Simulation summary

- HgMg2Se3 in Cc, temperature: 300: PBEsol PBEsol-BTE mean phonon thermal conductivity at 300 K neglecting phonon-isotope scattering 1.42 W/m-K, PBEsol-BTE ratio of four-phonon to total scattering for heat-transporting modes at T = 300 K 27.0 %, mean free path at which the normalised cumulative κph reaches 0.5 at 300 K in PBEsol BTE calculations 63.7 nm